1. RbNH2SO3 (Pbca, no. 61): DFT-r2SCAN nearest neighbours (N–H) 1.02 Å, nearest neighbours (S–O) 1.46 Å, nearest neighbours (Rb–O) 2.95 Å
2. Rb<sub>3</sub>Ce<sub>2</sub>PaSe<sub>6</sub> (C2/m): r2SCAN+rVV10 nearest neighbours (Pa–Se) 2.93 Å, nearest neighbours (Ce–Se) 3.01 Å, nearest neighbours (Rb–Se) 3.41 Å
3. Lu<sub>5</sub>Sn<sub>3</sub>O (P6<sub>3</sub>/mcm): DFT-r2SCAN nearest neighbours (Lu–O) 2.49 Å, nearest neighbours (Lu–Sn) 2.99 Å
4. Rb<sub>3</sub>HoSc<sub>2</sub>Te<sub>6</sub> (C2/m): r2SCAN+rVV10 nearest neighbours (Sc–Te) 2.97 Å, nearest neighbours (Ho–Te) 3.06 Å, nearest neighbours (Rb–Te) 3.55 Å
5. CaAu<sub>2</sub>ZnGa<sub>2</sub> (P-3m1): DFT-r2SCAN nearest neighbours (Au–Ga) 2.53 Å, nearest neighbours (Au–Zn) 2.86 Å, nearest neighbours (Ca–Ga) 3.22 Å
6. TiNb<sub>3</sub>Al<sub>2</sub>C<sub>2</sub> (P3m1): DFT-r2SCAN nearest neighbours (Ti–C) 2.11 Å, nearest neighbours (Nb–C) 2.18 Å, nearest neighbours (Nb–Al) 2.87 Å, nearest neighbours (Ti–Al) 2.87 Å
7. KBa<sub>2</sub>P (R3m): r2SCAN+rVV10 nearest neighbours (Ba–P) 3.17 Å, nearest neighbours (K–K) 4.64 Å
8. Ca<sub>2</sub>PdSi<sub>2</sub> (C2/m): DFT-r2SCAN nearest neighbours (Si–Si) 2.41 Å, nearest neighbours (Pd–Si) 2.52 Å, nearest neighbours (Ca–Si) 3.03 Å
9. Ir<sub>3</sub>Te<sub>2</sub>Se<sub>4</sub> (C2/m): DFT-r2SCAN nearest neighbours (Ir–Se) 2.51 Å, nearest neighbours (Ir–Te) 2.58 Å
10. Mg<sub>2</sub>AgAu<sub>2</sub> (C2/m): DFT-r2SCAN nearest neighbours (Mg–Au) 2.76 Å, nearest neighbours (Mg–Ag) 2.77 Å
11. La<sub>2</sub>GaSi<sub>3</sub> (Pmm2): DFT-r2SCAN nearest neighbours (Si–Si) 2.37 Å, nearest neighbours (Ga–Si) 2.41 Å, nearest neighbours (La–Si) 3.19 Å
12. CrB<sub>2</sub> (P6<sub>3</sub>/mmc): DFT-r2SCAN nearest neighbours (B–B) 1.68 Å, nearest neighbours (Cr–B) 2.09 Å
13. LiBaIn (I4/mmm): DFT-r2SCAN nearest neighbours (In–In) 2.93 Å, nearest neighbours (Li–In) 2.94 Å, nearest neighbours (Ba–In) 3.66 Å
14. CsRe(H<sub>3</sub>PO<sub>4</sub>)(HPO<sub>4</sub>)<sub>2</sub> (P-1): DFT-r2SCAN nearest neighbours (H–O) 0.99 Å, nearest neighbours (P–O) 1.50 Å, nearest neighbours (Re–O) 2.01 Å, nearest neighbours (Cs–O) 3.10 Å
15. Ta2VPt (P42/mmc): DFT-r2SCAN nearest neighbours (V–V) 2.51 Å, nearest neighbours (Ta–Ta) 2.55 Å, nearest neighbours (Ta–Pt) 2.82 Å
16. ZnGa<sub>5</sub>Bi (P4/mmm): DFT-r2SCAN nearest neighbours (Ga–Ga) 2.85 Å, nearest neighbours (Zn–Ga) 2.85 Å, nearest neighbours (Ga–Bi) 3.08 Å
17. Na<sub>2</sub>LiTlF<sub>6</sub> (P2<sub>1</sub>/c): DFT-r2SCAN nearest neighbours (Li–F) 2.00 Å, nearest neighbours (Tl–F) 2.17 Å, nearest neighbours (Na–F) 2.28 Å
18. Sr<sub>2</sub>CeHfAs<sub>4</sub> (P2/m): r2SCAN+rVV10 nearest neighbours (Hf–As) 2.76 Å, nearest neighbours (Ce–As) 2.89 Å, nearest neighbours (Sr–As) 3.07 Å
19. VCu<sub>2</sub>Au<sub>8</sub> (C2/m): DFT-r2SCAN nearest neighbours (Cu–Au) 2.65 Å, nearest neighbours (V–Au) 2.74 Å
20. CsNa<sub>2</sub>Te<sub>2</sub> (P2<sub>1</sub>/m): r2SCAN+rVV10 nearest neighbours (Na–Te) 3.01 Å, nearest neighbours (Cs–Te) 3.69 Å
21. YIrBN (P4/nmm): DFT-r2SCAN nearest neighbours (B–N) 1.50 Å, nearest neighbours (Ir–B) 2.19 Å, nearest neighbours (Y–N) 2.27 Å
22. TlNiO<sub>3</sub> perovskite (P2<sub>1</sub>/c): r2SCAN+U nearest neighbours (Ni–O) 1.90 Å, nearest neighbours (Tl–O) 2.22 Å
23. YZn4 (I4/mmm): DFT-r2SCAN nearest neighbours (Zn–Zn) 2.39 Å, nearest neighbours (Y–Zn) 3.16 Å
24. InGaCrF<sub>6</sub> (C2): r2SCAN+U nearest neighbours (Ga–F) 1.86 Å, nearest neighbours (Cr–F) 2.00 Å, nearest neighbours (In–F) 2.57 Å
25. Mg<sub>5</sub>Zn<sub>2</sub>In (I4/mcm): DFT-r2SCAN nearest neighbours (Zn–Zn) 2.53 Å, nearest neighbours (Mg–Zn) 2.80 Å, nearest neighbours (Mg–In) 2.99 Å
26. SrCaMg<sub>2</sub>In<sub>2</sub> (P-3m1): DFT-r2SCAN nearest neighbours (Mg–In) 2.93 Å, nearest neighbours (Ca–Mg) 3.34 Å, nearest neighbours (Sr–In) 3.66 Å
27. ThPoSe (Pnma): r2SCAN+rVV10 nearest neighbours (Th–Se) 2.99 Å, nearest neighbours (Th–Po) 3.39 Å
28. Tl<sub>2</sub>HgVCl<sub>6</sub> (I4/m): r2SCAN+U+rVV10 nearest neighbours (V–Cl) 2.47 Å, nearest neighbours (Hg–Cl) 2.60 Å, nearest neighbours (Tl–Cl) 3.22 Å
29. ordered NbTe<sub>1.5</sub>Se<sub>0.5</sub> (P-6m2): r2SCAN+rVV10 nearest neighbours (Nb–Se) 2.65 Å, nearest neighbours (Nb–Te) 2.80 Å
30. Rb<sub>3</sub>CuMg<sub>2</sub>Cl<sub>9</sub> (C2/m): r2SCAN+rVV10 nearest neighbours (Cu–Cl) 2.27 Å, nearest neighbours (Mg–Cl) 2.45 Å, nearest neighbours (Rb–Cl) 3.38 Å
31. Ta<sub>6</sub>MnSn<sub>2</sub> (P-62m): DFT-r2SCAN nearest neighbours (Ta–Mn) 2.49 Å, nearest neighbours (Ta–Sn) 2.86 Å
32. TlBeGaCl<sub>4</sub> (P2<sub>1</sub>/m): r2SCAN+rVV10 nearest neighbours (Be–Cl) 2.01 Å, nearest neighbours (Ga–Cl) 2.82 Å, nearest neighbours (Tl–Cl) 3.23 Å